TiCr₂AlC₂ (P6₃/mmc), [112̄0]–[0001] shear strain: +2.25%; r2SCAN; computed energy gap: 0.00 eV